First-principles data

Task: estimate the SCAN result for CaSnAs2O8 [C2/m] (remark: doubtful: it includes the strain energy of another functional's geometry).
Answer: formation energy -1.9 eV per atom

Task: estimate the MACE-MPA-0 (machine-learned potential) result for Mn3B4 [Immm].
Answer: formation energy -0.5 eV per atom
Experimentally, Mn3B4 (Immm) has a formation enthalpy of -236.4 kJ/mol (orthorhombic, 298 K).

Task: estimate the r²SCAN result for NbTiIr6 [P-6m2].
Answer: formation energy -0.7 eV per atom

Task: estimate the LDA result for YHI2 [P6_3/mmc] (remark: doubtful: it includes the strain energy of another functional's geometry).
Answer: formation energy -1.6 eV per atom

Task: estimate the r2SCAN+rVV10 result for C2H8CdI2N4S2 [P2_1/c] (remark: doubtful: it includes the strain energy of another functional's geometry).
Answer: formation energy -0.4 eV per atom

Task: estimate the r²SCAN result for Ru4Rh2NiAl7 [C2/m] (remark: doubtful: it includes the strain energy of another functional's geometry).
Answer: formation energy -0.9 eV per atom

Q: What does AM05 give for Ta2Mo5 [R-3m] (remark: doubtful: it includes the strain energy of another functional's geometry)?
A: The formation energy is -0.1 eV per atom.

Task: estimate the PET-OMat-S (machine-learned potential) result for Cd4S3Se [Pmc21].
Answer: formation energy -0.6 eV per atom